Simulation summary

compound, symmetry, case, theory, remark, result, lab value
ordered In₀.₈₇₅Ga₀.₁₂₅As, #119, "Al-for-In substitution (AlIn) (site 3 of 3), 1 in 14", SG4, -, substitution energy -0.45 eV, -
ordered Sr₀.₅Ca₀.₅N₂, #5, "Lu-for-Sr substitution (LuSr), 1 in 4", hybrid DFT (HSE06), -, substitution energy -0.58 eV, -
NiCu5Al4, Cm, -, N12, doubtful: it includes the strain energy of another functional's geometry, formation energy -0.20 eV/atom, -
Ag-Cu-Co-Sn compound Ag₃CuCo₂Sn₂, #166, -, BEEF-vdW, -, density of states within about 0.4 eV of the Fermi level 0.595 states/eV per atom, -
TiTaCN, #160, -, DFT (r2SCAN), -, lattice constant a 3.085 Å; lattice constant c 15.20 Å, -
gold indium antimonide Au₃In₂Sb, #63, -, r²SCAN+SOC, doubtful: it includes the strain energy of another functional's geometry, formation energy -0.21 eV/atom, -
Fe-Pt-Pd compound Fe₃PtPd₂, #47, "(110) surface plane, 6.5 Å film", DFT (PBEsol), -, work function 4.98 eV, -
NaCl-type CdS, -, -, DFT (r2SCAN), -, onset of strong absorption (10 per μm) 2.978 eV; reflectance at 589 nm 26.18 %; refractive index at 589 nm 3.096; extinction coefficient at 589 nm 0.001; refractive index at 193 nm 1.600; extinction coefficient at 193 nm 1.904, "CdS (phase not stated): refractive index 2.51 (at 589 nm, hexagonal form)"
Sc-Pd-Ga compound Sc₅PdGa₄, #123, "(110) surface plane, 9.4 Å film", PET-OMAD-S (machine-learned potential), -, surface energy 1.29 J/m2, -
Ti-Mn-Al compound TiMnAl₂, #123, "neutral Ti vacancy (VTi), 32-atom cell", DFT (r2SCAN), -, mean outward shift of the defect site's first shell of neighbours -0.033 Å; largest shift of a host atom 0.069 Å, -
Co-Pt compound CoPt₄, #87, "(110) surface plane, 12.9 Å film", DFT (r2SCAN), doubtful: it includes the strain energy of another functional's geometry, surface energy 2.23 J/m2, -
Au-Ni-Bi compound AuNiBi₂, #164, "(10-10) surface plane, 11.3 Å film", r²SCAN+rVV10, -, surface energy 0.77 J/m2, -